Computed values

PdBr2F (Immm)
functional: HSE06+D3
enthalpy of formation: -0.56 eV atom⁻¹

Cs2RbLuF6 (Fm-3m)
functional: r²SCAN+rVV10
enthalpy of formation: -3.60 eV atom⁻¹

Lu2AgCuTe4 (P-4)
functional: r²SCAN+rVV10
density: 7.84 g/cm3
decomposition energy (negative if stable): 40 meV/atom
cohesive energy (E_coh): 4.27 eV atom⁻¹

NaSnSb (P63mc), temperature: 300
functional: PET-OMAD, anharmonic (SCPH), static frequency at 300 K (on a structure that the potential relaxed and DFT didn't)
static SCPH frequency of the lowest zone-center optical mode at 300 K using an MLIP: 26 cm⁻¹